With DFT (PBEsol), we obtain for the band of the Si-Si stretch of SiH2 bonded to two Si (mixed with the Si-Si stretch of SiH3 bonded to Si; one mode per cell) at the reacting site after the step Si2H6(g) → Si2H5* + H* (at an adatom and the nearest rest atom (bare Si and bare Si)) on clean Si(111)-2×2 with adatoms (in-plane cell area of 1.5 nm²) (remark: the product may have lower forms) a mean bond distance of the stretching bonds of 2.346 Å.
Calculations on a parallel bilayer of H-WTe2 on ZrS2 in AbC BcB stacking (stacking notation starts at the bottom, capitals mark anions, common in-plane lattice imposed on the layers) with rev-vdW-DF2 with spin-orbit coupling (remark: not checked against measurements; rough, as the gap is nearly or fully closed) yield a valence band maximum at the K point with respect to the top-surface vacuum level of -4.700 eV, a projected weight of the highest-energy valence band state on layer 1 from the bottom of 0.00 %, a projected weight of the highest-energy valence band state on layer 2 from the bottom of 100 %, a conduction band minimum at M relative to the top vacuum level of -4.938 eV, a wavefunction weight on layer 1 from the bottom at the conduction band edge E_c of 97 % and a wavefunction weight on layer 2 from the bottom at the conduction band edge E_c of 3 %.
Calculations on the gas-phase ion-pair formation e⁻ + Co(MeCp)(chd) → Co(chd)⁺ + MeCp⁻ + e⁻ (chd: 1,3-cyclohexadiene) with r2SCAN-D4//ωB97X-D3(BJ) (remark: not checked against measurements) yield a thermochemical threshold at 0 K of 9.01 eV.
With rev-vdW-DF2, we obtain for the reaction Ti(N(CH3)2)Cl* → Ti(N(CH3)2)* + Cl* on Si/Ti-terminated Ti5Si3(0001) a r(Ti···Cl) of the scissile bond in the transition structure of 2.90 Å, a magnitude of the imaginary frequency at the transition state in the rigid-slab approximation of 90 1/cm, a Q_ads^TS (Bader, net) of -0.12 e and a zero-point energy contribution to the forward activation barrier of -0.01 eV.
Calculations on the loss of one Cl atom from adsorbed Al(CH3)2Cl to the Rh(100) surface, leaving Al(CH3)2* and Cl* with r2SCAN+rVV10//rev-vdW-DF2 (remark: this method puts whole depositions too far uphill) yield a ΔE of reaction with adsorbates at infinite separation of -0.32 eV.
Calculations on the loss of one F atom from adsorbed Al(CH3)3F to the Pt(111) surface, leaving Al(CH3)3* and F* with rev-vdW-DF2 (remark: this method puts whole depositions too far uphill; a bond is so stretched that an adsorbate may be little more than its pieces) yield a ΔE of reaction with adsorbates at infinite separation of 1.68 eV.
With DFT (r2SCAN), we obtain for Rh migration by the vacancy mechanism in TaSi2 (P6222) (on Ta's site, paired with a vacancy of Ta) a Bader charge on Rh in the most stable configuration of -0.73 e, a local magnetic moment on Rh in the most stable configuration of 0 μ_B, a relaxation volume in the lowest-energy state of -8.6 Å3, a shortest Rh-Si distance in the lowest-energy state of 2.53 Å and a shortest Rh-Ta distance in the lowest-energy state of 3.20 Å.
Calculations on an O atom (bonded to 2 Si at 1.60 to 1.72 Å with an angle of 149°; 2.4 Å from the defect's centre; 0.2 Å into the Si from the interface) at interstitial H (charge -1; 0.1 Å into the amorphous Si4O5N2 from the interface) in a stack of Si4O5N2 layer on the (001) surface of silicon with PBEsol ΔSCF on HSE06 geometries (remark: atoms' shifts narrowly missed their lab check; one small model of the interface) yield an O 1s BE shift vs. the same atom without the defect of -0.65 eV, an initial-state contribution to the O 1s core-level shift relative to the same atom without the defect of -0.63 eV and an O 1s ΔBE, final-state part (with defect minus without, same atom) of -0.02 eV.
Calculations on an O atom (bonded to 1 In and 2 Ga; 2.81 Å from the defect) at an O vacancy with one H 2.3 Å away (charge -1; as H on metal; the missing O was bonded to 1 In and 3 Ga; the metals nearest to the vacant site are Ga at 1.6 Å, Ga at 1.7 Å, Ga at 2.3 Å, In at 2.7 Å and Ga at 3.3 Å) in In-Ga-O in the amorphous phase (In:Ga at. ratio 1:2) with LAK on r2SCAN geometries (remark: such values missed their lab check; a learned potential made the glass; metals trap two of the electrons, and in HSE06 such forms are almost never as stable as charge +1) yield a ¹⁷O NMR quadrupolar coupling parameter C_Q of 5.43 MHz.
With HSE06 on r2SCAN geometries, we obtain for an O atom (bonded to 2 In and 2 Ga; 3.59 Å from the defect) at an O vacancy holding two H (charge +2; as one H on metal and a hydroxyl; the missing O was bonded to 2 In and 2 Ga; nearest metals Ga at 1.8 Å, In at 2.4 Å, Ga at 2.4 Å, In at 2.4 Å and Ga at 3.4 Å) in In-Ga-O in the amorphous phase (In:Ga at. ratio 3:1) (remark: such values missed their lab check; a learned potential made the glass) a ¹⁷O NMR quadrupolar coupling parameter C_Q of -1.97 MHz.
Calculations on a pair made of a Si-on-C antisite defect and F at an interstitial site in 4H-silicon carbide (P63mc, no. 186) (at the h site of C, total magnetic moment 0 μ_B for q = +1 and 1 μ_B for q = 0, metastable configuration for q = +1) with hybrid DFT (HSE06) (remark: one charge is never the lowest (negative U)) yield a generalised configuration coordinate offset ΔQ between the +1 and 0 charge states of 5.59 amu^½ Å and a max. atomic displacement, +1/0 of 0.93 Å.
With LAK on r2SCAN geometries, we obtain for W-doped InGaZnO4 (R3m, 6.25% of Zn sites, 7.7×10²⁰ cm⁻³) (Ga/Zn layer-ordered crystal, charge-neutral dopants repeated periodically, cell at the pristine-host r2SCAN lattice, dopant site 3m, spin-orbit omitted) (remark: the same calculation in HSE06 missed its lab check) a theoretical host band gap change from the same number of free electrons alone (jellium countercharge, no dopant atoms) of 0.020 eV, an upward shift of the absorption onset energy (pristine host, same electron density, uniform neutralising background) of 1.433 eV, an optical mass m_opt with the donors replaced by host atoms and jellium at the same free-electron count of 0.496 mₑ and an unscreened plasma energy ħω_p of the undoped host at the same electron density in jellium of 2.06 eV.
Calculations on substitutional Ir on the Ge site in rutile germanium dioxide (P42/mnm, no. 136) (M_tot = 1 μ_B at q = 0, M_tot = 0 μ_B at q = -1) with hybrid DFT (HSE06) (remark: such barriers missed their lab check, and real ones can be far lower) yield a ΔE_b for electron capture, q = 0 (classical, from potential energy curves along the configuration coordinate) of 0.02 eV, an electron capture barrier from Marcus theory (initial charge state 0) of 0.02 eV, a classical hole-capture energy barrier from the crossing of the configuration-coordinate curves, initial charge -1 of 1.44 eV and a Marcus barrier height for hole trapping at the defect with charge -1 of 1.39 eV.
With hybrid DFT (HSE06), we obtain for substitutional Ag on the Zn site in sphalerite (zinc sulfide) (lowest-energy configuration for each charge state) (remark: not checked against measurements) a relaxation volume ΔV_rel of the +1 charge state, Fermi energy at the valence band edge of 8.0 Å3, a ΔV_rel (q = +1, E_F = E_C) of 18.2 Å3, a biaxial strain coefficient of the defect formation energy ((001) plane, tensile positive), lowest value over all orientations, charge state +1, Fermi energy at the valence-band edge of -58 meV/%, a max. slope of formation energy vs. (001) biaxial tensile strain across orientational variants of the defect, q = +1, E_F = VBM of -17 meV/%, a strain derivative of the defect formation energy for uniaxial stress along [110] (tensile strain positive), charge state +1, E_F at the VBM, minimum over defect orientations of -56 meV/% and a strain coefficient of the formation energy (tension positive) for uniaxial loading along [110] with free lateral relaxation, most positive over orientations, charge +1, Fermi level at E_V of -4 meV/%.
Calculations on Si on Hf's site next to W on Hf's site in monoclinic HfO2 (P21/c) (net spin 2 μB at charge -2 and 1 μB at charge -3, in a metastable form at charge -2) with DD-r2SCAN (remark: the pair isn't bound at some charges; the host also self-traps holes; such values missed their lab check) yield a luminescence band width at 0 K for capture of a hole by the defect with charge -3 of 0.51 eV.
Calculations on the reaction Si-O + H2 → Si-H + H-O of one molecule with one Si-O bond in non-crystalline Zn2SiO4 (representative Si–O bond of 1.61 Å, attacked Si 4-coordinated by O, leaving O bonded to 1 Si and 2 Zn at 118° and 148° to the bond, reactant complex with the molecule alongside) with r2SCAN+rVV10 (remark: a learned potential made the glass) yield an interatomic distance from the attacked Si center to the leaving-group O of 1.61 Å, a distance between the attacked Si and the attacking H of the molecule of 4.54 Å, an attacking hydrogen–transferred hydrogen separation of 0.75 Å and a distance d(O–H) between the leaving and transferred atoms of 4.96 Å.
With RPBE//r2SCAN+rVV10, we obtain for the reaction SiH3CH3(g) → SiH3* + CH3* (dissociative adsorption) at the two atoms of one dimer (bare Ge and bare Ge) on otherwise Cl-saturated Ge(001)(2×1) (A = 2.56 nm² per surface cell) (remark: r2SCAN+rVV10 missed its lab check on barriers; a higher saddle may lie on the way) a ΔE‡ (from the adsorbed state) of 1.64 eV, an E_TS relative to separated reactants of 1.65 eV and a reverse activation energy of 2.41 eV.
Calculations on an In atom (bonded to 5 O at 2.08 to 2.29 Å) in In-Ga-O in the amorphous phase (In:Ga at. ratio 2:1) (sample 7, generated by quenching, no defect introduced) with LAK on r2SCAN geometries (remark: such values missed their lab check, which had only other elements; a learned potential made the glass) yield a C_Q(¹¹⁵In) of 247 MHz.
With G0W0@ωB97X-D3(BJ)//ωB97X-D3(BJ), we obtain for gaseous VCl4 (name: vanadium tetrachloride) (remark: not checked against measurements) a binding energy of occupied level 1 counted down from the HOMO, degenerate levels counted once of 9.9 eV, a binding energy of occupied level 2 counted down from the HOMO, degenerate levels counted once of 11.9 eV, a binding energy of occupied level 3 counted down from the HOMO, degenerate levels counted once of 13.1 eV, a binding energy of occupied level 4 counted down from the HOMO, degenerate levels counted once of 13.2 eV, a binding energy of occupied level 5 counted down from the HOMO, degenerate levels counted once of 13.5 eV and a binding energy of occupied level 6 counted down from the HOMO, degenerate levels counted once of 13.7 eV.
With DFT (r2SCAN), we obtain for a P-on-In antisite defect in cubic indium phosphide (F-43m, no. 216) (M_tot = 0 μ_B at q = +2, M_tot = 1 μ_B at q = +1) (remark: such values missed their lab check) a Franck–Condon relaxation energy in charge state +2 after a vertical transition from charge state +1 of 0.43 eV, a Huang–Rhys factor in charge state +2, starting from the geometry of charge state +1 of 20, a ħΩ (charge +2, +2/+1 configuration coordinate) of 21 meV, a Franck–Condon relaxation energy in charge state +1 after a vertical transition from charge state +2 of 0.24 eV, a Huang–Rhys factor in charge state +1, starting from the geometry of charge state +2 of 16 and a ħΩ (charge +1, +2/+1 configuration coordinate) of 13 meV.
With HSEsol, we obtain for As on N's site next to Li on Ga's site in wurtzite GaN (P63mc) (in its lowest form at each charge) (remark: not checked against measurements) a relaxation volume ΔV_rel of the -2 charge state, Fermi energy at the valence band edge of 15.4 Å3, a ΔV_rel (q = -2, E_F = E_C) of 3.7 Å3, a dE_f/dε_∥ ((001) biaxial strain, tension positive, charge state -2, E_F = E_VBM) of -271 meV/% and a strain derivative of the defect formation energy under uniaxial tension along [100], charge state -2, Fermi level at the VBM of -91 meV/%.
With hybrid DFT (HSE06), we obtain for Nb on Zr's site next to a vacancy of O in monoclinic ZrO2 (P21/c) (charge +2, spin 1/2, on the O site with 3 Zr at a mean 2.09 Å, about C1 symmetry, nucleus: Nb with 6 O at 1.93 to 2.24 Å, part of the defect and with the most spin) (remark: transition-metal guests' couplings missed their lab check; much of the isotropic part may be the PAW potential's error; the PAW potential put a test molecule's isotropic part far off; the orbital term is left out, and may be large) a ⁹³Nb HFC principal value (smallest in magnitude) of -86.8 MHz, an intermediate-magnitude principal value of the ⁹³Nb hyperfine tensor of 165 MHz, a ⁹³Nb principal hyperfine coupling constant of largest magnitude of 195 MHz and a core-polarisation contribution to A_iso(⁹³Nb) of -36.6 MHz.
With DFT (r2SCAN), we obtain for an O atom (bonded to 2 Ga and 1 Zn; 2.73 Å from the defect) at an O vacancy holding one H (charge +1; as H on metal; the missing O was bonded to 2 Ga and 1 Zn; nearest metals Ga at 2.1 Å, Zn at 2.4 Å, Ga at 2.5 Å, Ga at 2.6 Å and Zn at 3.2 Å) in amorphous Ga-Zn oxide (Ga:Zn = 2:1) (remark: such values missed their lab check; a learned potential made the glass) a ¹⁷O NMR quadrupolar coupling parameter C_Q of 4.43 MHz and an electric-field-gradient (EFG) asymmetry η of 0.62.
With DFT (r2SCAN), we obtain for interstitial Zn (Zn_i) diffusion in ruthenium monosilicide (Pm-3m, no. 221) (remark: not checked against measurements) an activation energy for migration in three dimensions of 0.94 eV and a solution energy at the highest saddle point, relative to bulk Zn of 7.52 eV.